{"compound": "SrPbTi2SnO8", "space_group": "Cm", "method": "PBEsol", "remark": "doubtful", "hole mass (harmonic mean over directions) [m_e]": 0.936}
{"compound": "Cs2 Hg3 Pb2 S8", "space_group": "P-1", "method": "r²SCAN", "hole mass (harmonic mean over directions) [m_e]": 1.193}
{"compound": "C4 La4 O3 S1", "space_group": "Cm", "method": "r²SCAN", "remark": "doubtful", "hole mass (harmonic mean over directions) [m_e]": 1.626}
{"compound": "ZnPtO3", "space_group": "R3c", "method": "TASK", "hole mass (harmonic mean over directions) [m_e]": 1.911}
{"compound": "As3 Cs1 Mg4", "space_group": "P4/mmm", "method": "SCAN+rVV10", "hole mass (harmonic mean over directions) [m_e]": 1.050}
{"compound": "Al1 Cu1 Te4 Zn2", "space_group": "I-42m", "method": "r²SCAN", "hole mass (harmonic mean over directions) [m_e]": 0.316}
{"compound": "RbInO2", "space_group": "R3m", "method": "HSEsol", "remark": "doubtful", "hole mass (harmonic mean over directions) [m_e]": 1.643}
{"compound": "O6 Sb1 Sr2 Y1", "space_group": "C2/m", "method": "MS2", "remark": "doubtful", "hole mass (harmonic mean over directions) [m_e]": 2.250}
{"compound": "Cd1 H6 Sr2", "space_group": "Fm-3m", "method": "PBEsol", "hole mass (harmonic mean over directions) [m_e]": 0.239, "shear modulus (Hill average) [GPa]": 31.22, "Young's modulus (Hill average) [GPa]": 75.55, "elastic constant C11 [GPa]": 82.57, "elastic constant C12 [GPa]": 23.88}
{"compound": "B1 Br1 O3 Pb2", "space_group": "P321", "method": "r²SCAN", "hole mass (harmonic mean over directions) [m_e]": 1.113}
{"compound": "As7 Ga6 In1", "space_group": "I-4m2", "method": "r²SCAN", "hole mass (harmonic mean over directions) [m_e]": 0.109}
{"compound": "Cs4 Cu1 K1 O2 Se1", "space_group": "P4/mmm", "method": "r²SCAN", "remark": "doubtful", "hole mass (harmonic mean over directions) [m_e]": 2.224}